First-principles data

| Compound | Symmetry | Method | Remark | Alloy formation enthalpy from the Pm-3m parent compounds YAl and NiAl [meV per atom] |
|---|---|---|---|---|
| Y3NiAl4 | Im-3m | PET-OMAD-S (machine-learned potential) | doubtful: the cell and its end members may not have kept one structure | 282.6 |